{"formula": "ordered PtGe0.5Si0.5", "sg": "Pmn21, #31", "xc": "PBEsol", "lattice parameter along the a axis [Å]": 3.631, "lattice parameter b [Å]": 5.705, "cell length c [Å]": 5.998, "theoretical density [g cm⁻³]": 13.12, "mean NN distance [Å]": 2.458, "smallest interatomic separation [Å]": 2.420}
{"formula": "Ag1 Au5", "case": "(110) slab, t_film ≈ 8 Å, surface ∥ parent {210}_cubic, outermost Au → Pt", "xc": "PBEsol", "electron work function [eV]": 5.33}